According to GGA-PBEsol, a Si2TiV(100) slab (No. 71) (film thickness 3.4 Å) has an electron work function of 3.75 eV.
At the GGA-PBE level, a neutral germanium vacancy (site 3 of 5) in ordered Si0.5Ge0.5 (No. 8) (supercell size: 30 atoms, chemical potential limit: Si-rich) (remark: doubtful: it includes the strain energy of another functional's geometry) shows a defect formation enthalpy ΔH_f of 3.08 eV.
At the GGA-PBEsol level, a rock-salt magnesium sulfide(001) slab (No. 225) (film thickness 7.8 Å) shows an ionization potential (IP) of 5.58 eV.
According to r²SCAN+D3(BJ), substitutional tellurium on the iodine site in demicheleite-(I) (bismuth sulfoiodide) (substituted fraction x = 1/8) has a net μ_spin per cell of 0.999 Bohr magnetons and a maximum site-projected spin moment of 0.448 Bohr magnetons.